HfO2 (polar orthorhombic, No. 29) doped with Mg and Mo on 3.12% and 3.12% of the cation sites respectively, unstressed, a single quasi-random Hf30MgMoO64 supercell, uniform P reversal in which polar and spacer layers trade places
functional: DFT-r2SCAN
remark: the same calculation in r2SCAN+rVV10 missed its lab check; another path to the same state is lower; real films switch at far lower fields
ideal coercive field from the steepest point of the switching energy profile, forward: 17.9 MV/cm
intrinsic coercive field from the maximum slope of the switching path, backward: 17.6 MV/cm

cubic aluminum [Fm-3m], random substitution of aluminum by magnesium, c = 5.8/100 per lattice site, no phonons, direction-averaged
functional: r2SCAN + Kubo-Greenwood on PBEsol geometries
residual electrical resistivity: 2.4 uOhm cm
concentration-normalised residual resistivity of the defects: 0.42 μΩ cm per % of sites

surface step CHCHC* → CHC* + CH* on Al-terminated ZrAl3(110) with the D0₂₃ structure
functional: harmonic transition-state theory on r2SCAN+rVV10//rev-vdW-DF2
remark: the same calculation in rev-vdW-DF2 missed its lab check on barriers
decadic logarithm of the forward rate coefficient in s⁻¹ at 200 °C: -0.3
decadic logarithm of the forward rate coefficient in s⁻¹ at 300 °C: 2.0
decadic logarithm of the forward rate coefficient in s⁻¹ at 400 °C: 3.7
300 °C reverse rate constant per site at unit coverages, log10(k/s⁻¹): 5.1

α-cristobalite SiO2(101) with 4.9 single Si-OH groups per nm², reaction O-H* + Ni(EtCp)2 → O-Ni(EtCp)* + EtCpH (first ligand exchange), cell cross-section 1.63 nm² parallel to the surface
functional: r2SCAN+rVV10
remark: this method missed its lab check on barriers; a higher saddle may lie on the way
activation energy from the adsorbed state: 0.89 eV
TS energy vs. separated reactants: 0.05 eV
Ea,rev (from adsorbed products): 0.50 eV
max(Ej − Ei) over all states i and later states j of the reaction path, including the desorbed state: 1.17 eV

V_O–2F complex near the interface of a-Al2O3 on a-InGaZnO4, d_int = 6.4 Å (in a-InGaZnO4, from interface #1)
functional: DFT-r2SCAN
remark: one site in one model; the defect moves or rebonds away from this site; a lower structure may be missing; not checked against measurements
dissociation energy into 2 separate interstitial F atoms 6.3 Å into amorphous InGaZnO4 (positive if bound), Fermi level at the valence band maximum of amorphous InGaZnO4: 0.61 eV

alpha-quartz germanium dioxide, Y-N pair (Y_{Ge}–N_{O}), ground-state structure at each charge state q
functional: DFT-HSE06
remark: the supercell may bias an open shell's anisotropy; not checked against measurements
change in defect formation energy at -1.5% volumetric strain under hydrostatic deformation, charge state 0: 85 meV
change in defect formation energy at +1.5% volumetric strain under hydrostatic deformation, charge state 0: -88 meV
ΔE_form (-2% biaxial strain, (001) plane, q = 0): 191 meV
ΔE_form (+2% biaxial strain, (001) plane, q = 0): -209 meV
E_form(ε = -1%) − E_form(ε = 0), uniaxial σ ∥ [100], q = 0, lowest-energy orientation: -32 meV
E_form(ε = +1%) − E_form(ε = 0), uniaxial σ ∥ [100], q = 0, lowest-energy orientation: -78 meV

monoclinic hafnium oxide [P21/c], N-Si pair (N_{i}–Si_{Hf}), charge +2, spin 1/2, about C1 symmetry, nucleus: O with 3 Hf at 2.05 to 2.13 Å, 2.51 Å from the atom with the most spin
functional: DD-PBE0 on HSE06 geometries
remark: the sign means little, as η is near 1
nuclear quadrupole coupling constant of ¹⁷O: 0.48 MHz

indium gallium oxide (amorphous, 2 In per 1 Ga), O atom (bonded to 3 In and 1 Ga; 3.67 Å from the defect) at two interstitial H from a split H2 (charge 0; as one H on metal and a hydroxyl; the metals nearest to either H are In at 1.7 Å, Ga at 2.5 Å, In at 2.7 Å, In at 2.8 Å and In at 3.0 Å)
functional: HSE06 on r2SCAN geometries
remark: such values missed their lab check; a learned potential made the glass
nuclear quadrupole coupling constant C_Q of ¹⁷O: 2.01 MHz